Simulation summary

Sr2AuZn4Sn3 [P-4m2], neutral Sn vacancy (4-fold site), 30-atom cell by LDA -> average DOS within approximately ±0.4 eV of the Fermi level 0.377 states/eV per atom
AlCu2Y3 [P4/mmm, #123], neutral v_Y center (14-fold site), vs. pure elements, 24 atoms/cell by SevenNet-0 (machine-learned potential) -> energy of formation 1.69 eV
InAgAuCa (110) surface [F-43m, #216], film thickness 9.8 Å by r2SCAN (remark: doubtful) -> average DOS within approximately ±0.2 eV of the Fermi level 0.490 states/eV per atom
Ta2Hf2SSe7 [P3m1, #156], neutral Ta_i center, supercell of 36 atoms by MN15-L -> average DOS within approximately ±0.4 eV of the Fermi level 0.467 states/eV per atom
TaHfSi [Ima2, #46] by r2SCAN -> K0 184 GPa
BiSO3F (010) surface [P2_1/m, #11], film thickness 7.1 Å by r2SCAN -> E_vac − E_VBM 6.44 eV
Zn4PtPd12La6 [Im-3m, #229], pair in the far arrangement by r2SCAN+rVV10 -> average DOS within approximately ±0.4 eV of the Fermi level 0.383 states/eV per atom
Sn3Ge3Si [P1, #1], neutral v_Si center (site 1 of 2), vs. pure elements, 42 atoms/cell by PBEsol -> energy of formation 1.19 eV
RhAg2Br6 [P-31m, #162], two-dimensional (2D) nanosheet, 1 ML by rVV10 -> cleavage energy Ecl 0.31 J m-2
WCoP2 (11-20) surface [P6_3/mmc, #194], film thickness 6.5 Å by N12 -> surface formation energy 2.64 J m-2
Ti2CaO4 [Cmcm, #63], Mo_Ti center, on 1 of 12 sublattice sites by r2SCAN -> unit-cell parameter a 3.072 angstrom, lattice constant b 9.765 angstrom, unit-cell edge length c 10.07 angstrom, average distance from the dopant site to its 6 nearest neighbors 2.135 angstrom, volume change per atom 1.052 %
Sn2Nb2S7Se [P3m1, #156], Ga_Nb center (next to 3 S and 3 Se), on 1 of 6 sublattice sites by BEEF-vdW -> average DOS within approximately ±0.4 eV of the Fermi level 0.281 states/eV per atom
CsRb2Ag3Sb2 [R-3m] by HSE06 -> elastic constant C44 10.90 GPa, Poisson's ratio (Voigt–Reuss–Hill average) 0.285, isotropic aggregate VP 2.378 km s⁻¹, speed of sound (shear waves, polycrystal) 1.304 km s⁻¹, Debye characteristic temperature from elastic data 131.3 K
TiCs2F6 (110) surface [Fm-3m, #225], film thickness 12.7 Å by HISS+SOC -> computed band-gap energy 8.13 eV
Zn2HgSe3 (010) surface [Cc, #9], film thickness 6.2 Å by Stillinger-Weber (force field) -> surface formation energy 0.74 J m-2
Pt4Rh (10-11) surface [R-3m, #166], film thickness 4.8 Å by SOGGA -> average DOS within approximately ±0.2 eV of the Fermi level 1.740 states/eV per atom
InScLaMg [F-43m, #216], neutral Sc_La center, vs. pure elements, 32 atoms/cell by r2SCAN -> energy of formation 0.33 eV
AgCd3Pt [Cm, #8] by PBEsol -> average volume per atom 17.8 Å³ per atom
Ba8Bi5Se [I-4] by r2SCAN -> unit-cell parameter a 10.55 angstrom, unit-cell edge length c 10.62 angstrom
MnFeCo2Ni4 [P4mm], neutral Fe vacancy, 32-atom cell, from the pure elements by r2SCAN -> energy of formation 2.31 eV
InMgSrBa (110) surface [F-43m, #216], film thickness 5.8 Å by r2SCAN+D3(BJ) -> average DOS within approximately ±0.2 eV of the Fermi level 0.926 states/eV per atom
PtRhYSi2 [P4/nmm, #129] by HSE06 -> average DOS within approximately ±0.4 eV of the Fermi level 0.265 states/eV per atom
In8PAs3Sb4 [Pmm2], Si substituting for In (site 8 of 8), 1 in 16 by r2SCAN -> unit-cell parameter a 4.463 angstrom, lattice constant b 4.456 angstrom, unit-cell edge length c 25.03 angstrom, average distance from the dopant site to its 4 nearest neighbors 2.634 angstrom, volume change per atom -0.854 %
AlInAsSb [P3m1, #156], neutral In_Al center, vs. pure elements, 36 atoms/cell by AM05 (remark: doubtful: it includes the strain energy of another functional's geometry) -> energy of formation 0.18 eV
IrB (100) surface [P4/nmm, #129], film thickness 8.5 Å by r2SCAN+SOC (remark: doubtful) -> average DOS within approximately ±0.2 eV of the Fermi level 0.469 states/eV per atom
Cu2BaSb2Se6 [P-1, #2] by HSE06 -> average volume per atom 32.6 Å³ per atom
Zn3Au3Ti [R-3, #148] by PBEsol -> K0 131 GPa
CdSrBaAs2 (100) surface [Cmc2_1, #36], film thickness 6.7 Å by HSEsol (remark: doubtful: it includes the strain energy of another functional's geometry) -> surface formation energy 0.89 J m-2
VNbO5 (010) surface [P2_1/m, #11], film thickness 7.4 Å by r2SCAN -> computed lowest direct bandgap 2.271 eV
GaAgSe2O8 [C2/m, #12], neutral Ag_Ga center, vs. pure elements, 48 atoms/cell by r2SCAN-L (remark: doubtful: it includes the strain energy of another functional's geometry) -> energy of formation 5.13 eV
AgRu2Y4, (0001) thin film, about 8 Å thick, orientation given in the ordered crystal's axes, with lanthanum in place of the outermost yttrium by PBEsol -> ⟨dNN⟩ 2.972 angstrom, geometric thickness (center to center of the outermost atoms) 6.310 angstrom, first-neighbor distance from a substitutional site to the film's host atoms 3.051 angstrom
NiPdLa4 [P4/mcc, #124], neutral v_La center, vs. pure elements, 24 atoms/cell by PET-OMat-S (machine-learned potential) -> energy of formation 1.25 eV